First-principles data

bare CoSi2(111), ending in a Si-Co-Si trilayer, intact adsorbed TiCl4, coverage 0.91 per nm² by r2SCAN on r2SCAN+rVV10 geometries (remark: at best metastable, as a reacted form is lower) -> Φ_(surface+adsorbate) 5.40 eV
p(2×2)-O/Ir(111) (0.25 ML, fcc hollow), intact adsorbed CF, 0.98 nm⁻² coverage by r2SCAN on r2SCAN+rVV10 geometries (remark: at best metastable, as a reacted form is lower; a bond of the surface opens) -> Φ_(surface+adsorbate) 5.88 eV
Mo(110)-(2×1)-O (θ = 1/2, 3-fold hollow sites), intact adsorbed TiCl4, 0.89 nm⁻² coverage by r2SCAN on r2SCAN+rVV10 geometries (remark: partly dissociated, with a bond stretched by over 18%; at best metastable, as a reacted form is lower) -> Φ_(surface+adsorbate) 5.53 eV
pristine RuAl(110), intact adsorbed Mo(CO)6, 1.00 nm⁻² coverage by r2SCAN on r2SCAN+rVV10 geometries (remark: at best metastable, as a reacted form is lower) -> Φ_(surface+adsorbate) 5.38 eV
bare NiSi(010), in the setting Pnma, whose b is the shortest axis, reacted SiH3 (split into SiH2 (on Ni and Si) and H (on Si)), coverage 0.89 per nm² by r2SCAN on r2SCAN+rVV10 geometries (remark: the thin slab distorts; the surface is metastable, as it has a lower form; other products may be lower) -> Φ_(surface+adsorbate) 4.76 eV
bare NiAl(110), intact adsorbed AlHMe2, coverage 1.08 per nm² by r2SCAN on r2SCAN+rVV10 geometries (remark: partly dissociated, with a bond stretched by over 18%) -> Φ_(surface+adsorbate) 4.70 eV
Ru(0001), with a quarter layer of O in hcp hollows (2×2), intact adsorbed ZrCl4, coverage 0.99 per nm² by r2SCAN on r2SCAN+rVV10 geometries -> Φ_(surface+adsorbate) 5.44 eV
adsorbate-free Co(0001), reacted thiophene (rearranged), 1.19 nm⁻² coverage by r2SCAN on r2SCAN+rVV10 geometries (remark: other products may be lower) -> Φ_(surface+adsorbate) 4.12 eV
bare W(110), intact adsorbed SiMe3(NMe2), coverage 0.88 per nm² by r2SCAN on r2SCAN+rVV10 geometries -> Φ_(surface+adsorbate) 3.44 eV
TiN(111) covered by 2/3 ML O + 1/3 ML OH, both on the N sites that continue the bulk lattice, reacted SF6 (split into F4S (with no bond to the surface) and 2 × F (on Ti)), 1.08 nm⁻² coverage by r2SCAN on r2SCAN+rVV10 geometries (remark: an idealized termination; other products may be lower) -> Φ_(surface+adsorbate) 4.85 eV
adsorbate-free Rh(111), reacted GaEt3 (split into C2H5Ga (on Rh) and 2 × C2H5 (on Rh)), 1.01 nm⁻² coverage by r2SCAN on r2SCAN+rVV10 geometries (remark: other products may be lower) -> Φ_(surface+adsorbate) 4.03 eV
adsorbate-free Cu(111), intact adsorbed CH3I, 1.14 nm⁻² coverage by r2SCAN on r2SCAN+rVV10 geometries -> Φ_(surface+adsorbate) 3.84 eV